Ba2RhAgN (#123), Au_Ag, substitution level 1/6 | GGA-PBEsol | near-Fermi-level density of states (DOS, window half-width ≈ 0.4 eV): 0.395 states/eV per atom